DFT results

transition-state theory on HSE06-D3(BJ)//r²SCAN+rVV10 gives the reaction [C6H6N]* + HfCl4 → Cl* + [C6H6N]HfCl3 at a full inhibitor layer of aniline (bound by aniline + OH* → C6H6N* + H2O; 4.6 per nm²), less one molecule per cell, on hydroxylated monoclinic HfO2(-111) slab with a terminal OH density of 2.3 nm⁻² and a bridging OH density of 2.3 nm⁻² (1.31 nm² cell, gas at 10 Pa) (remark: not checked against measurements; from a constrained structure, not a true saddle; the top may be a constrained point on the way into the layer; with estimated vibrations) an E_a(from adsorbed state, 250 °C) in the Arrhenius rate law of 0.39 eV, a base-10 logarithm of the unimolecular rate constant from the adsorbed state in s⁻¹ at 250 °C of 9.3, a log10(k_−1/s⁻¹) for the reverse step at 250 °C of 7.0 and a decadic logarithm of the reaction probability per incident molecule at 250 °C of -2.7.